Formula & Symmetry & Functional & Volume per atom [Å³ per atom] \\
\hline
WPdB & Cmcm & r2SCAN & 11.8 \\
NbVFe2Sb2 & Pm & r2SCAN & 16.8 \\